Simulation summary

compound  space group  system  functional  remark  result
NbRu2Fe (110) surface  P4/mmm  film 8.8 angstroms in thickness  LDA (VWN)  -  net magnetic moment 0.90 μB per atom
Li3Ta3O8N  P1  pair in the middle configuration  PET-OMat-S (machine-learned potential)  -  interaction energy of the pair (negative for attraction) -0.419 eV
Fe4CoPt2Ni  P4mm  (110) surface, 9.4 Å film  HSE  doubtful  spin polarisation near the Fermi level -1.54 %
CaAuIn (100) surface  Pnma  film 10.9 angstroms in thickness  HSE  doubtful: it includes the strain energy of another functional's geometry  surface energy 0.87 J/m²
SnAs (tin monoarsenide)  P63/mmc  (10-10) facet, film 6.9 angstroms in thickness  r²SCAN+D3(BJ)  -  work function 4.82 eV
Rb2LiVS4  Fddd  Ti incorporated on the vanadium sublattice (Ti(V)), substitution level 1/4  GGA-PBEsol  doubtful: the moment doesn't fit the electron count, so bands are partly filled on this k-mesh  net spin moment of the cell 0.642 μB; largest spin moment on one atom 0.084 μB
ErAu2In  Fm-3m  -  HSE  -  calculated band gap 0.00 eV
La4Sc4Ge4CN  Cmmm  -  r²SCAN  -  mean distance from C to its 4 nearest neighbours 2.239 Å
MnTe2 (manganese ditelluride)  Cmcm  -  PBEsol+DMFT  -  largest lasting moment of a d shell in the paramagnet 3.327 μB; largest instantaneous moment of a d shell 3.519 μB
Ba2Pd4CuSn3  P-4m2  Cs substituting for Ba, 1 in 8  PET-OMAD-S (machine-learned potential)  -  substitution energy 2.22 eV
Ti5MoZn4  P4/mmm  -  r²SCAN  -  density of states within about 0.2 eV of the Fermi level 0.664 states/eV per atom
full-Heusler HfNi2Sn  Fm-3m  (110) surface, 11.0 Å film  optB86b-vdW  -  work function 4.36 eV
TaNb2W3 (110) surface  P4/mmm  film 9.1 angstroms in thickness  optB88-vdW  doubtful: it includes the strain energy of another functional's geometry  surface energy 2.89 J/m²
CuO2Br  -  slab model of the (11-20) surface, ~9 Å thick, indexed on the ordered crystal's axes, outermost Cu replaced by Ni  r²SCAN  doubtful  work function 5.95 eV
In7P2Sb5  P1  neutral missing Sb atom (V(Sb)) (site 4 of 5), 28-atom supercell, referenced to the pure elements  HSE  doubtful: it includes the strain energy of another functional's geometry  formation energy 2.62 eV
ScHfIrRh  F-43m  neutral Hf-on-Rh antisite defect (Hf(Rh)), 32-atom supercell, referenced to the pure elements  HSE  doubtful: it includes the strain energy of another functional's geometry  formation energy 3.81 eV